First-principles data

BaSrLa2Au8 (Immm) | DFT-r2SCAN | density 11.15 g/cm³ | mean distance to the nearest neighbour 2.958 Å | lattice constant a 4.715 Å | lattice constant b 8.405 Å | lattice constant c 15.63 Å | mean distance from Ba to its 14 nearest neighbours 3.584 Å